Computed values

1. cubic perovskite FeSrO3 [Pm-3m, cubic], +1.5% [001] uniaxial strain: HISS cell volume per atom 11.2 Å³ per atom
2. ordered Hg0.75Zn0.25Se0.5Te0.5 [Amm2, orthorhombic], with the lattice vectors of Cd3ZnSe2Te2: HSE06 calculated band gap 0.24 eV